First-principles data

crystal & symmetry & system & theory & remark & result & experimental value \\
\hline
5-layer stack of MoS2 in AbA CaC AcA BaB AbA stacking & - & stacking notation starts at the bottom, capitals mark anions & r²SCAN+rVV10 & not checked against measurements & average electrostatic potential at the atoms of layer 5 relative to those of layer 4 (layers numbered from the bottom) -7.7 mV; net electron transfer from layer 4 to the overlying layer 5 0.10 ×10¹² cm⁻² & - \\
tetragonal WSi2 & I4/mmm & - & RPBE//rev-vdW-DF2 & - & enthalpy of formation -0.31 eV atom⁻¹ & formation enthalpy = -0.321 eV/atom (tetragonal) \\
B in place of one N atom 0.8 Å below the N-terminated ε-TaN(10-11) surface & - & - & BEEF-vdW on rescaled rev-vdW-DF2 geometries & the same calculation in rev-vdW-DF2 missed its lab check on pure metals & substitution energy (B taken from gaseous BH3 minus 3/2 H2, N returned to gaseous NH3 minus 3/2 H2) 0.74 eV; energy of the impurity at this site relative to the same kind of site 4.8 Å deep (negative means more stable here) -0.08 eV & - \\
W$_{2}$N & I4$_{1}$/amd & Ti dopant on a W site (TiW) & optB86b-vdW on r²SCAN geometries & not checked against measurements; the host's order may not be its lowest & solution energy of Ti relative to bulk Ti and bulk W -2.59 eV & - \\
4H-SiC(0001) surface with one OH group bonded to each topmost Si & - & reaction O-H* + Hf(NMe2)4 → O-Hf(NMe2)3* + HNMe2 (with further changes of bonds; Hf(NMe2)4 = tetrakis(dimethylamido)hafnium), lateral cell area 0.98 nm², under 10 Pa of gas & transition-state theory on HSE06-D3(BJ)//r²SCAN+rVV10 & r2SCAN+rVV10 missed its lab check on sticking probabilities; includes a surface proton's move; no saddle was found; on the hexagonally stacked one of this polytype's two terraces; other bonds change too & log10 of the site-normalised net rate (s⁻¹) at 150 °C, parallel reactions not considered 4.1; log10 of the site-normalised net rate (s⁻¹) at 250 °C, parallel reactions not considered 2.7; log10 of the site-normalised net rate (s⁻¹) at 350 °C, parallel reactions not considered 1.1; log10 of the site-normalised net rate (s⁻¹) at 450 °C, parallel reactions not considered -0.1 & - \\
a shorted capacitor of wurtzite AlN (0001) between W(110) electrodes & - & 12 cation planes thick, bcc W strained to fit the film, abrupt single-domain model, at the interface that the polarization points away from & r²SCAN+rVV10 & not checked against measurements & distance between the film's outermost cation plane and the first electrode plane 2.62 Å; buckling Δz of the first electrode plane 0.05 Å; σ$_{Bader}$ (electrode half next to the interface) 4.08 e/nm²; average atoms-in-molecules (AIM) charge q(N) of the film's outermost nitrogen -2.16 e; z(outermost N) − z(outermost cations) in the film (z pointing outward) 0.73 Å & - \\
amorphous In-Ga-Zn oxide (In:Ga:Zn = 2:1:1) & - & In atom (bonded to 6 O at 2.14 to 2.28 Å), defect-free, quenched sample 3 & r2SCAN meta-GGA & such values missed their lab check, which had only other elements; a learned potential made the glass & ¹¹⁵In NQCC (C_Q) 173 MHz; EFG asymmetry parameter η 0.31 & - \\
bond cleavage in MoO$_{2}$(NH)Br$_{2}$* yielding MoO$_{2}$(NH)Br* and Br* on the Mo/N-terminated (001) facet of β-phase Mo$_{2}$N & - & - & r²SCAN+rVV10//rev-vdW-DF2 & the same calculation in rev-vdW-DF2 missed its lab check & intrinsic activation energy of the surface step, from the adsorbed reactant 0.01 eV & - \\
Si & Fd$\bar{3}$m & ordered alloy formed by replacing 1 out of every 16 Si atoms with Ti, Si$_{15}$Ti (F$\bar{4}$3m), uncharged cell, pure shear stress on (111) along [11$\bar{2}$], other stresses zero & r2SCAN meta-GGA & the structure may change to another form before the highest stress & E$_{strain}$ at shear strain γ = 21% 103.2 meV atom⁻¹; E$_{strain}$ at shear strain γ = 21.4% 106.4 meV atom⁻¹; E$_{strain}$ at shear strain γ = 21.8% 109.6 meV atom⁻¹; E$_{strain}$ at shear strain γ = 22.5% 115.9 meV atom⁻¹; E$_{strain}$ at shear strain γ = 23.5% 124.0 meV atom⁻¹; E$_{strain}$ at shear strain γ = 24.5% 132.2 meV atom⁻¹ & - \\
the gas-phase ion-pair formation e⁻ + BF(OH) → B(OH)⁺ + F⁻ + e⁻ & - & - & B2GP-PLYP-D3(BJ)//ωB97X-D3(BJ) & not checked against measurements & reaction threshold energy from thermochemistry at 0 K 11.31 eV & - \\
free-standing (110) slab of polar orthorhombic (Pca21) ZrO$_{2}$ with 7 cation layers & - & bulk polarization along c, pristine surfaces & r²SCAN+rVV10 & not checked against measurements & average cation Bader charge in cation layer 7 (counted from the surface with the higher vacuum level) 2.59 e & - \\
amorphous Si3N4 with 4.3 NH2 and 4.3 NH per nm² & - & reaction NH2* + Hhfac → hfac* + NH3 (Hhfac = hexafluoroacetylacetone (enol)), 1.16 nm² cell & r²SCAN+rVV10 & its edge-sharing tetrahedra may be unusually reactive; one patch of a glass that a learned potential made; the slab has a lower form & d(Si–O) of the new bond in the product 1.69 Å & - \\
pristine W(110) & - & reaction TaCl5 → TaCl4* + Cl* at a full inhibitor layer of butanethiol (bound by BuSH → C4H9* + S* + ½ H2; 2.7 per nm²), cell footprint 1.48 nm² & optB88-vdW//r²SCAN+rVV10 & not checked against measurements; other bonds change too; the inhibitors move aside, over an unknown barrier & reaction energy from the separated reactants to the adsorbed products -1.24 eV & - \\
SrAg2Ge2 & I4/mmm & (101) top surface, current in that plane and perpendicular to [010], single crystal with fully diffuse surfaces & r²SCAN + a Boltzmann size-effect model & not checked against measurements; its bulk resistivity comes from a calculation that missed its lab check & electrical resistivity as a 5 nm thin film at 295 K 21.2 uOhm cm; electrical resistivity as a 10 nm thin film at 295 K 15.9 uOhm cm; electrical resistivity as a 20 nm thin film at 295 K 13.0 uOhm cm & - \\
Re & P6$_{3}$/mmc & H in an interstitial position (H$_{i}$), in equilibrium with H$_{2}$ at 1 bar, compound phases excluded & PBEsol on rescaled r²SCAN geometries & - & log₁₀ solubility of H (H/host atomic ratio) at 100 °C -2.6; log₁₀ solubility of H (H/host atomic ratio) at 400 °C -2.9; log₁₀ solubility of H (H/host atomic ratio) at 800 °C -3.1 & - \\
clean (100) surface of TiN & - & bis(tert-butylimido)bis(dimethylamido)molybdenum adsorbed on a full inhibitor layer of 3-hexyne (bound by hexyne → C6H9* + ½ H2; 2.8 per nm²), cell footprint 1.78 nm² & r²SCAN+rVV10 & not checked against measurements; its electronic state is in doubt & molecular adsorption energy, E(surface + molecule) − E(surface) − E(molecule) -0.78 eV & - \\